B3LYP-D4/C-PCM run on transition state in the aqueous oxidation of the Ge-Ge bond of GeH3-GeH3 (a cluster model of germanium) by ClO⁻, 3 further explicit waters, etchant at 1 mol/L, one-step oxidation; at this point: 2 Ge-O bonds form, Ge-Ge breaks and O-Cl breaks finished: Ge(central)–Ge(leaving) bond length = 2.572 Å, magnitude of the imaginary wavenumber = 466 1/cm, bond-forming Ge–O distance = 2.611 Å, ∠(incoming group···central atom–leaving group) = 46 degrees
B3LYP-D4/C-PCM run on the transition state in the aqueous oxidation of the Ge-Ge bond of Ge(GeH3)3-GeH3 (a cluster model of germanium) by peracetic acid with HF, 3 further explicit waters, etchant at 1 mol/L, its parts already together, one-step oxidation; at this point: 2 Ge-O bonds form, Ge-Ge breaks and O-O breaks finished: Ge(central)–Ge(leaving) bond length = 2.577 Å, magnitude of the imaginary wavenumber = 511 1/cm, bond-forming Ge–O distance = 2.583 Å, ∠(incoming group···central atom–leaving group) = 55 degrees
B3LYP-D4/C-PCM run on second intermediate in the aqueous cleavage of the Ge-Ge bond of Ge(OH)2-Ge on an edge of a ten-atom cage cut from germanium and capped with H, as on a (100) face (a cluster model of germanium) by HF2⁻, 3 further explicit waters, etchant at 1 mol/L, associative path; at this point: with the bond broken and a new group on the center finished: Ge(central)–Ge(leaving) bond length = 4.211 Å, interatomic distance between Ge and F in the new bond = 1.792 Å, bond angle between the newly attached and departing groups = 145 degrees
B3LYP-D4/C-PCM run on third transition state in the aqueous cleavage of the Ge-Ge bond of GeH(OH)2-GeH3 (a cluster model of germanium) by HF with H3O⁺, 3 further explicit waters, etchant at 1 mol/L, its parts already together, associative path; at this point: 2 H transfers finished: Ge(central)–Ge(leaving) bond length = 4.707 Å, magnitude of the imaginary wavenumber = 621 1/cm
B3LYP-D4/C-PCM run on second transition state in the aqueous oxidation of the Ge-Ge bond of GeH(OH)2-GeH3 (a cluster model of germanium) by H2SO5, 3 further explicit waters, etchant at 1 mol/L, its parts already together, multistep oxidation; at this point: H transfer finished: Ge(central)–Ge(leaving) bond length = 2.438 Å, magnitude of the imaginary wavenumber = 322 1/cm
B3LYP-D4/C-PCM run on first intermediate in the aqueous cleavage of the Ge-Ge bond of Ge(GeH3)(OH)2-GeH3 (a cluster model of germanium) by HF2⁻, 1 further explicit water, etchant at 1 mol/L, associative path; at this point: adduct finished: Ge(central)–Ge(leaving) bond length = 2.441 Å, interatomic distance between Ge and F in the new bond = 2.067 Å, bond angle between the newly attached and departing groups = 87 degrees
B3LYP-D4/C-PCM run on first intermediate in the aqueous cleavage of the Ge-Ge bond of Ge(OH)-Ge at a corner of a ten-atom cage cut from germanium and capped with H, as on a (111) face (a cluster model of germanium) by HF, 3 further explicit waters, etchant at 1 mol/L, associative path; at this point: adduct finished: Ge(central)–Ge(leaving) bond length = 2.529 Å, interatomic distance between Ge and F in the new bond = 2.121 Å, bond angle between the newly attached and departing groups = 164 degrees
B3LYP-D4/C-PCM run on first transition state in the aqueous oxidation of the Ge-Ge bond of Ge(OH)2-Ge on an edge of a ten-atom cage cut from germanium and capped with H, as on a (100) face (a cluster model of germanium) by HO2⁻, 3 further explicit waters, etchant at 1 mol/L, multistep oxidation; at this point: Ge-O forms finished: Ge(central)–Ge(leaving) bond length = 2.446 Å, magnitude of the imaginary wavenumber = 71 1/cm, bond-forming Ge–O distance = 2.922 Å, ∠(incoming group···central atom–leaving group) = 80 degrees